Computed values

[SevenNet-l3i5 (machine-learned potential)] Ti4AuAl3 (space group P4/mmm) (remark: without LO-TO splitting): highest-frequency Γ mode without LO–TO splitting = 325 cm-1
[PET-OMat-S (machine-learned potential)] Cs2LiMnH6 (space group P-3m1) (remark: without LO-TO splitting): highest-frequency Γ mode without LO–TO splitting = 1537 cm-1
[r2SCAN] MnGe4Se5 (space group I4, no. 79) (remark: not the ground state; without LO-TO splitting): highest-frequency Γ mode without LO–TO splitting = 170 cm-1
[PBEsol] In2GaBSb4 (space group I-42m) (remark: without LO-TO splitting): highest-frequency Γ mode without LO–TO splitting = 493 cm-1